Formula  Symmetry  System  Functional  Remark  Density of states within about 0.2 eV of the Fermi energy [states/eV per atom]  Average electron speed at the Fermi level [10⁵ m/s]
FeGaSi (iron gallium silicide)  F-43m, No. 216  same cell size and shape as FeGaGe  rSCAN  doubtful: the cells may be in different spin or electronic states, so their differences needn't come from the stated change  0.437  6.731